Calculated properties

Task: estimate the ωB97M-V//ωB97X-D3(BJ) result for the product-side complex of the vapor-phase ligand exchange PtCl₂(CO)₂ + Al(N(CH₃)₂)3 → Pt(N(CH₃)₂)Cl(CO)₂ + Al(N(CH₃)₂)2Cl (S = 0) (remark: not checked against measurements).
Answer: enthalpy at 298 K relative to the separated reactants -155.2 kJ/mol

Task: estimate the HSE06 on r²SCAN geometries result for a Zn atom (bonded to 3 O and 1 H; to 4 O without the defect; 1.75 Å from the defect) at interstitial H (charge -1; as H on metal; nearest metals Zn at 1.6 Å, Zn at 1.8 Å, Zn at 2.9 Å, In at 2.9 Å and In at 3.1 Å) in a-InZnO (In:Zn = 2:1) (remark: such values missed their lab check; a learned potential made the glass; usually not the lowest form at this charge).
Answer: quadrupole coupling C_Q of ⁶⁷Zn -13.9 MHz